Within GGA-PBEsol, lead magnesium sulfide (Pb3MgS4) in Cmmm, orthorhombic is found to have a Hill-averaged shear modulus GH of 33.15 GPa, a Hill-averaged Young's modulus of 84.66 GPa, a median optical transition energy of 3.192 eV, an isotropic Poisson ratio (VRH) of 0.277, a longitudinal sound speed in the polycrystalline material of 3.985 km s⁻¹ and a polycrystalline shear wave velocity of 2.213 km s⁻¹.

Within r²SCAN, titanium vanadium nitride (TiVN2) in R-3m, rhombohedral ((0001) in-plane biaxial strain of -0.75%) is found to have an out-of-plane strain normal to (0001) of 0.601 %.

mu-Nb6Co7 was studied in HSE, where its E_form equals -0.08 eV atom⁻¹.

calcium tin cadmium oxide (CaSn2Cd3O6) in P4mm, tetragonal (keeping the CaSn2Zn3O6 lattice) was studied in rev-vdW-DF2, where its D(E) averaged from about 0.4 eV below to about 0.4 eV above EF equals 0.287 states/eV per atom.